DFT results

[mBEEF] dimanganese nitride (P3̄1m), magnetic ordering: UUD: maximum spin magnetic moment on a single atom = 2.848 Bohr magnetons [lab value: Mn2N (orthorhombic, Pbcn): ordered moment = 1.6 μB (for Mn, 120 K)]
[HSE06+D3] SbAs₃Se₆ (P2₁/m): average volume per atom = 25.4 Å³/atom